At the MACE-MPA-0 (machine-learned potential) level, Hg6 S4 Se1 Te1 in P3m1, no. 156 shows a C44 of 11.23 GPa.
According to MACE-MPA-0 (machine-learned potential), ordered Mg0.5Cd0.25Zn0.25Se in R-3m, no. 166 has a C44 of 26.60 GPa, a VRH Poisson's ratio of 0.311, a speed of sound (longitudinal, polycrystalline) of 4.339 km s⁻¹, a polycrystalline transverse sound velocity of 2.271 km s⁻¹ and an elastic Debye temperature θD of 273.3 K.
According to SevenNet-0 (machine-learned potential), Al1 In1 O3 in R3c, no. 161 has a C44 of 71.95 GPa.
At the SevenNet-l3i5+D3(BJ) (machine-learned potential) level, Sb2S3 in R-3m shows a C44 of 32.52 GPa.
At the MACE-MPA-0 (machine-learned potential) level, Ba2 Nb1 O6 Zr1 in P4/mmm, no. 123 shows a C44 of 63.71 GPa.
At the MACE-MPA-0 (machine-learned potential) level, Fe2 Ni2 Pt1 in R-3m, no. 166 shows a C44 of 62.41 GPa.
According to SevenNet-0 (machine-learned potential), Ge1 Te2 Zn1 in R-3m, no. 166 has a C44 of 19.74 GPa.
According to PET-OMat-S (machine-learned potential), Hg3 S2 Se1 in P3m1, no. 156 has a C44 of 13.90 GPa, a VRH Poisson's ratio of 0.339, a speed of sound (longitudinal, polycrystalline) of 3.044 km s⁻¹, a polycrystalline transverse sound velocity of 1.503 km s⁻¹ and an elastic Debye temperature θD of 165.0 K.
According to PET-OMat-S (machine-learned potential), ordered Ba0.5Sr0.5HfPd2Bi2 in R3m, no. 160 has a C44 of 21.50 GPa.
At the MACE-MPA-0 (machine-learned potential) level, Rh1 Ru3 in P-6m2, no. 187 shows a C44 of 161.2 GPa, a VRH Poisson's ratio of 0.261, a speed of sound (longitudinal, polycrystalline) of 6.992 km s⁻¹, a polycrystalline transverse sound velocity of 3.979 km s⁻¹ and an elastic Debye temperature θD of 547.5 K.
At the MACE-MPA-0 (machine-learned potential) level, NbNiAl2 in I-4m2 shows a C44 of 48.21 GPa and a VRH Poisson's ratio of 0.391.
At the WC level, Be2Zn3S3Se2 in R3m (remark: doubtful) shows a C44 of 32.82 GPa.
At the PET-MAD-S 1.6+D3(BJ) (machine-learned potential) level, In3Ga3AlAs7 in R3m shows a C44 of 29.29 GPa, a VRH Poisson's ratio of 0.276, a Vickers hardness HV from an empirical formula of 4.910 GPa, a speed of sound (longitudinal, polycrystalline) of 4.463 km s⁻¹, a polycrystalline transverse sound velocity of 2.483 km s⁻¹ and an elastic Debye temperature θD of 282.1 K.
At the PET-MAD-S 1.6 (machine-learned potential) level, ordered HgS0.6Se0.4 in R3m, no. 160 shows a C44 of 11.26 GPa.
According to PET-MAD-S 1.6 (machine-learned potential), C6 Mo1 Nb1 W4 in P-6m2, no. 187 has a C44 of 193.7 GPa.
According to SevenNet-l3i5 (machine-learned potential), Ag1 Eu1 O2 in R-3m, no. 166 has a C44 of 9.36 GPa, a VRH Poisson's ratio of 0.387, a speed of sound (longitudinal, polycrystalline) of 4.253 km s⁻¹, a polycrystalline transverse sound velocity of 1.826 km s⁻¹ and an elastic Debye temperature θD of 233.5 K.